According to rev-vdW-DF2 with HSE06 band edges, nickel at the gallium position in cubic AlGa$_{7}$As$_{8}$ in F$\bar{4}$3m (an ordered alloy, on the 4a site with 4 As neighbours at a mean 2.46 Å, with the pure elements as reservoirs) (remark: not checked against measurements) has a formation energy with the Fermi level at midgap of 1.40 eV and a most stable charge state with the Fermi level at midgap of -1 e.

According to rev-vdW-DF2 with HSE06 band edges, lead at the carbon position in orthorhombic silicon carbodiimide nitride in Aea2 (with the pure elements as reservoirs) (remark: not converged with the cell's size; not checked against measurements) has a formation energy with the Fermi level at midgap of 4.72 eV and a most stable charge state with the Fermi level at midgap of -1 e.

According to HSE06, erbium at the aluminum position in tetragonal AlInP$_{2}$ in P$\bar{4}$m2 (with the pure elements as reservoirs) (remark: the guest's 4f shell is frozen; not checked against measurements) has a formation energy with the Fermi level at midgap of -0.46 eV, a most stable charge state with the Fermi level at midgap of 0.00 e and a defect formation energy at the valence band maximum (q = 0) of -0.46 eV.

According to HSE06, the palladium interstitial in tetragonal barium metatitanate in P4mm (with the pure elements as reservoirs) (remark: the perfect host is probably unstable at 0 K; a lower state may be missing; a hybrid suits this metal reservoir poorly; not checked against measurements) has a formation energy with the Fermi level at midgap of 2.57 eV, a most stable charge state with the Fermi level at midgap of 2 e, a defect formation energy at the valence band maximum (q = +3) of -0.89 eV, a defect formation energy at the valence band maximum (q = +2) of -0.78 eV, a defect formation energy at the valence band maximum (q = +1) of 2.15 eV and a defect formation energy at the valence band maximum (q = 0) of 5.37 eV.

According to HSE06, arsenic at the selenium position in orthorhombic diantimony triselenide (on the 4c site with 5 Sb neighbours at a mean 3.00 Å, with the pure elements as reservoirs) (remark: not checked against measurements) has a formation energy with the Fermi level at midgap of 0.99 eV, a most stable charge state with the Fermi level at midgap of -1 e and a defect formation energy at the valence band maximum (q = -1) of 1.71 eV.

At the r²SCAN+rVV10 with HSE06 band edges level, the molybdenum interstitial in rhombohedral Bi$_{3}$SbTe$_{6}$ in R$\bar{3}$m (an ordered alloy, with the pure elements as reservoirs) (remark: a lower state may be missing; not checked against measurements) shows a formation energy with the Fermi level at midgap of 1.72 eV and a most stable charge state with the Fermi level at midgap of 3 e.

According to rev-vdW-DF2 with HSE06 band edges, potassium at the zinc position in ordered inverse spinel dizinc stannate in P4$_{1}$22 (on the 4c site with 4 O neighbours at a mean 1.99 Å, with the pure elements as reservoirs) (remark: not converged with the cell's size; not checked against measurements) has a formation energy with the Fermi level at midgap of 2.39 eV and a most stable charge state with the Fermi level at midgap of -1 e.

According to rev-vdW-DF2 with HSE06 band edges, Sb on La's site in cubic La2O3 in Ia-3 (on the 8a site with 6 O neighbours at a mean 2.45 Å, with the pure elements as reservoirs) (remark: not checked against measurements) has a formation energy with the Fermi level at midgap of 6.07 eV and a most stable charge state with the Fermi level at midgap of 2 e.

According to r²SCAN with HSE06 band edges, vanadium (V, which isn't a vacancy) on Te's site in alpha-TeO2 in P41212 (with the pure elements as reservoirs) (remark: not checked against measurements) has a formation energy with the Fermi level at midgap of -3.77 eV and a most stable charge state with the Fermi level at midgap of 1 e.

At the HSE06 level, Ba on Nb's site in ferroelectric LiNbO3 in R3c (with the pure elements as reservoirs) (remark: a hybrid suits this metal reservoir poorly; not checked against measurements) shows a formation energy with the Fermi level at midgap of 6.74 eV, a most stable charge state with the Fermi level at midgap of -3 e, a defect formation energy at the valence band maximum (q = +3) of 2.56 eV, a defect formation energy at the valence band maximum (q = +1) of 5.92 eV, a defect formation energy at the valence band maximum (q = -1) of 9.78 eV and a defect formation energy at the valence band maximum (q = -3) of 14.44 eV.

According to rev-vdW-DF2 with HSE06 band edges, Na on Al's site in Al7BN8 in Cm (an ordered alloy, on the 4b site with 4 N neighbours at a mean 1.90 Å, with the pure elements as reservoirs) (remark: a lower state may be missing; not converged with the cell's size; not checked against measurements) has a formation energy with the Fermi level at midgap of 5.08 eV and a most stable charge state with the Fermi level at midgap of -2 e.

At the rev-vdW-DF2 with HSE06 band edges level, cadmium at the aluminum position in cubic AlIn$_{3}$As$_{4}$ in P$\bar{4}$3m (an ordered alloy, with the pure elements as reservoirs) (remark: not checked against measurements) shows a formation energy with the Fermi level at midgap of 1.36 eV and a most stable charge state with the Fermi level at midgap of -1 e.

According to rev-vdW-DF2 with HSE06 band edges, Zr on Si's site in HfSiO4 in I41/amd (with the pure elements as reservoirs) (remark: not converged with the cell's size; not checked against measurements) has a formation energy with the Fermi level at midgap of 1.37 eV and a most stable charge state with the Fermi level at midgap of 0.00 e.

According to HSE06, platinum at the zinc position in sphalerite (zinc monosulfide) (with the pure elements as reservoirs) (remark: a hybrid suits this metal reservoir poorly; not checked against measurements) has a formation energy with the Fermi level at midgap of 3.07 eV, a most stable charge state with the Fermi level at midgap of 0.00 e, a defect formation energy at the valence band maximum (q = +1) of 2.29 eV, a defect formation energy at the valence band maximum (q = 0) of 3.07 eV, a defect formation energy at the valence band maximum (q = -1) of 5.02 eV and a defect formation energy at the valence band maximum (q = -2) of 7.94 eV.

At the HSE06 level, the copper interstitial in tetragonal Al$_{2}$SbAs in P$\bar{4}$m2 (an ordered alloy, with the pure elements as reservoirs) (remark: a lower state may be missing; not checked against measurements) shows a formation energy with the Fermi level at midgap of 1.00 eV, a most stable charge state with the Fermi level at midgap of 1 e and a defect formation energy at the valence band maximum (q = +1) of 0.33 eV.

According to r²SCAN with HSE06 band edges, bromine at the phosphorus position in cubic gallium monophosphide (in the growth that favours it most, with chemical potentials relative to the elements of -1.31 eV for Br and -1.05 eV for P) (remark: not checked against measurements) has a formation energy with the Fermi level at midgap of 2.09 eV.

According to r²SCAN with HSE06 band edges + a polaron self-interaction correction, Ag on Al's site in GaAl3P4 in P-43m (an ordered alloy, with the pure elements as reservoirs) (remark: not checked against measurements) has a formation energy with the Fermi level at midgap of 3.35 eV and a most stable charge state with the Fermi level at midgap of -1 e.

At the r²SCAN with HSE06 band edges level, ruthenium at the dysprosium position in cubic dysprosium sesquioxide (on the 8a site with 6 O neighbours at a mean 2.28 Å, with the pure elements as reservoirs) (remark: the guest's 4f shell is frozen; not checked against measurements) shows a formation energy with the Fermi level at midgap of 7.91 eV and a most stable charge state with the Fermi level at midgap of 1 e.

At the HSE06 level, gallium at the lead position in rhombohedral lead zirconate titanate 50/50 in R3m (on the 3a site with 9 O neighbours at a mean 2.77 Å, with the pure elements as reservoirs) (remark: not checked against measurements) shows a formation energy with the Fermi level at midgap of 0.08 eV.

At the r²SCAN with HSE06 band edges level, Sc on Y's site in rhombohedral YOF in R-3m (with the pure elements as reservoirs) (remark: not checked against measurements) shows a formation energy with the Fermi level at midgap of 0.80 eV and a most stable charge state with the Fermi level at midgap of 0.00 e.

At the r²SCAN with HSE06 band edges level, Ba on Al's site in ScAl7N8 in Cm (an ordered alloy, on the 2a site with 4 N neighbours at a mean 1.91 Å, with the pure elements as reservoirs) (remark: not converged with the cell's size; not checked against measurements) shows a formation energy with the Fermi level at midgap of 5.62 eV and a most stable charge state with the Fermi level at midgap of -1 e.

According to HSE06, the manganese interstitial in cubic Al$_{4}$Sb$_{3}$As in P$\bar{4}$3m (an ordered alloy, with the pure elements as reservoirs) (remark: a lower state may be missing; a hybrid suits this metal reservoir poorly; not checked against measurements) has a formation energy with the Fermi level at midgap of 0.69 eV, a most stable charge state with the Fermi level at midgap of 2 e, a defect formation energy at the valence band maximum (q = +2) of -0.73 eV, a defect formation energy at the valence band maximum (q = +1) of 0.21 eV and a defect formation energy at the valence band maximum (q = 0) of 1.62 eV.

According to r²SCAN with HSE06 band edges, tantalum at the aluminum position in cubic Al$_{8}$SbAs$_{7}$ in F$\bar{4}$3m (an ordered alloy, on the 16e site with 4 As neighbours at a mean 2.48 Å, with the pure elements as reservoirs) (remark: not checked against measurements) has a formation energy with the Fermi level at midgap of 2.66 eV and a most stable charge state with the Fermi level at midgap of 0.00 e.

According to rev-vdW-DF2 with HSE06 band edges, the silver interstitial in tetragonal lead(II) titanate (with the pure elements as reservoirs) (remark: a lower state may be missing; not checked against measurements) has a formation energy with the Fermi level at midgap of 3.35 eV and a most stable charge state with the Fermi level at midgap of 1 e.